Al$_{2}$Cu (I4/mcm), Ca atom occupying a Cu lattice site by PBEsol on r2SCAN geometries (remark: not checked against measurements) => solution energy of Ca relative to bulk Ca and bulk Cu 3.08 eV
single Sr atom on freestanding 1H-MoS$_{2}$ monolayer with two adjacent S column vacancies (four S atoms missing), transition state for permeation through the layer by r2SCAN+rVV10 => E$_{def}$(sheet) 3.08 eV
reaction 19 Mo2N(s) + Mo(N(CH3)2)4(g) → 8 Mo2C(s) + 23 MoN(s) + 12 H2(g) by optB88-vdW//rev-vdW-DF2 (remark: this method missed its lab check, putting depositions too far uphill) => electronic energy of reaction -6.58 eV, Gibbs free energy change at 200 °C for gaseous reactants and products each at 1 bar -13.94 eV, Gibbs free energy change at 300 °C for gaseous reactants and products each at 1 bar -14.92 eV, Gibbs free energy change at 400 °C for gaseous reactants and products each at 1 bar -15.91 eV
antipolar orthorhombic (Pbca) Hf0.5Zr0.5O2 with Y on 12.5% of the cation sites and F on 6.25% of the anion sites, stress-free, one quasi-random Hf14Zr14Y4O60F4 cell by r2SCAN+rVV10 => ECN of Y 6.9, mean interatomic distance from Y to its bonded neighbors 2.257 Å, ECN of Hf 6.8, mean interatomic distance from Hf to its bonded neighbors 2.135 Å, ECN of Zr 6.8, mean interatomic distance from Zr to its bonded neighbors 2.150 Å
amorphous In-Ga-Zn oxide (In:Ga:Zn = 5:1:3), In atom (neighbours O at 2.10, 2.12, 2.20 and 2.22 Å; H at 1.83 Å; nearest metal In at 3.04 Å; 1.83 Å from the defect) at an O vacancy with one H 2.5 Å away (charge -1; as H on metal; the missing O was bonded to 3 In and 1 Zn; the metals nearest to the vacant site are In at 1.6 Å, In at 1.8 Å, Zn at 2.7 Å, In at 2.7 Å and In at 3.3 Å) by DFT-r2SCAN (remark: not checked against measurements; a learned potential made the glass; metals trap two of the electrons, and in HSE06 such forms are almost never as stable as charge +1; without the cell's charged background, about 0.2 eV higher per unit of positive charge; with the core hole its sign may differ) => initial-state contribution to the In 1s binding energy shift from the average over In atoms in the defect-free film -0.23 eV, initial-state In 1s core-level binding energy shift relative to the same atom in the defect-free structure -0.43 eV
grain boundary diffusion of F along the Σ3(112)[1$\bar{1}$0] symmetric tilt boundary of fcc Ir by RPBE (remark: the same calculation in r2SCAN missed its lab check) => relative stability of substitutional F (energy above the lowest-energy F state there) 0.00 eV, energy of the F_Ir–V_Ir pair relative to the most stable F state there 0.97 eV, energy of F in the interstitial position above its ground-state configuration there 1.21 eV
single Pb adatom on the Fe(100) surface by transition-state theory on r2SCAN+rVV10 with RPBE's prefactor (remark: this method missed its lab check on barriers) => single-path hopping rate in the most favorable direction at 25 °C 0.29 s⁻¹, single-path hopping rate in the most favorable direction at 100 °C 120 s⁻¹, single-path hopping rate in the most favorable direction at 250 °C 110000 s⁻¹, single-path hopping rate in the most favorable direction at 400 °C 4.8e+06 s⁻¹
ZnInGaO4 (R3m), Pt on Ga's site, ordered model, neutral, 1 unpaired electron by DFT-HSE06 (remark: its small supercell probably lowers the symmetry) => Pt–O interatomic distance (2 closest O neighbours) 2.01 Å, force constant k of the Pt–O stretch (2 nearest O atoms) 13.0 eV/Å², platinum–oxygen separation for the 3rd to 4th closest neighbouring oxygen atoms 2.03 Å, Pt–O bond-stretching force constant k (3rd–4th closest O atoms) 9.6 eV/Å², d(Pt–O) for the 5th nearest O atom 2.15 Å, spring constant along the line from platinum to the 5th closest oxygen atom 6.2 eV/Å²
SiH* + * → H* + Si* on Rh(100), with * a surface site by RPBE//rev-vdW-DF2 (remark: not checked against measurements) => reaction energy with each species adsorbed separately -0.12 eV
Ta (Im$\bar{3}$m), Zn replacing Ta at the coherent twin interface with (112) twin plane, after in-plane rigid-body translation from the ideal configuration by DFT-r2SCAN (remark: not checked against measurements; the reference site may not be converged) => segregation energy at the site closest to the fault plane (negative = bound) -0.059 eV
Si₂=N• dangling bond with added H near the polar-face Si$_{3}$N$_{4}$/Al$_{0.25}$Ga$_{0.75}$N interface, a-Si$_{3}$N$_{4}$/Al$_{0.25}$Ga$_{0.75}$N(000$\bar{1}$) N-face, interface 2, 4.6 Å into the a-Si$_{3}$N$_{4}$ by DFT-r2SCAN (remark: one site in one model; a lower structure may be missing; the defect moves or rebonds away from this site; not checked against measurements) => binding energy of H relative to an interstitial H 5.7 Å into the amorphous Si$_{3}$N$_{4}$, E$_{F}$ at the conduction-band minimum of Al$_{0.25}$Ga$_{0.75}$N (positive = bound) 0.01 eV
SiGe (F-43m) with O on 3.12% of the Ge sites (7.3×10²⁰ cm⁻³), ordered alloy, periodic array of neutral dopants, at the undoped r2SCAN lattice, site symmetry mm2, no spin-orbit coupling by LAK on r2SCAN geometries (remark: not checked against measurements) => E$_{c}$(L) − E$_{CBM}$ in the undoped host 0.451 eV, L-valley energy shift with respect to the CB edge due to doping 0.101 eV
single titanium adatom at the B-type step edge, with its triangular microfacet, on palladium (111) by transition-state theory on PBEsol (remark: the same calculation in r2SCAN+rVV10 missed its lab check on barriers; the adatom is metastable, as it's lower once it enters or rearranges the surface; the program warned about an electronic state; the prefactor is assumed, and may be tenfold off; only a scale, as the barrier is under 3 kT) => push-out rate per path for descending the step at 400 °C 3.4e+11 s⁻¹
Ti2AlN (P63/mmc), Bi migration by the vacancy mechanism, on Al's site, paired with a vacancy of Al by DFT-r2SCAN => Bader charge of Bi in the lowest-energy configuration -1.32 e, magnetic moment of the bismuth atom in the minimum-energy configuration 0 μ_B, ΔV$_{rel}$ (ground state) 6.0 Å3, shortest Bi-Ti distance in the lowest-energy state 2.79 Å, shortest Bi-Al distance in the lowest-energy state 3.03 Å
amorphous In-Zn-O with In:Zn = 1:5, O atom (bonded to 4 Zn; 2.70 Å from the defect) at interstitial H (charge -1; as H on metal; nearest metals Zn at 1.7 Å, Zn at 1.7 Å, Zn at 1.9 Å, Zn at 3.1 Å and Zn at 3.2 Å) by DFT-r2SCAN (remark: not checked against measurements; a learned potential made the glass; usually not the lowest form at this charge; without the cell's charged background, about 0.2 eV higher per unit of positive charge; with the core hole its sign may differ) => initial-state contribution to the O 1s binding energy shift from the average over O atoms in the defect-free film 0.21 eV, initial-state O 1s core-level binding energy shift relative to the same atom in the defect-free structure 0.21 eV
amorphous In-Zn-O with In:Zn = 1:1, Zn atom (bonded to 4 O; 3.33 Å from the defect) at an O vacancy with one H 2.0 Å away (charge -1; as H on metal; the missing O was bonded to 3 In and 1 Zn; the metals nearest to the vacant site are Zn at 1.5 Å, In at 2.0 Å, In at 2.3 Å, In at 2.8 Å and In at 3.0 Å) by HSE06 on r2SCAN geometries (remark: such values missed their lab check; a learned potential made the glass; it may ionize in a larger cell; metals trap two of the electrons, and in HSE06 such forms are almost never as stable as charge +1) => ⁶⁷Zn quadrupole coupling constant (C_Q) -17.6 MHz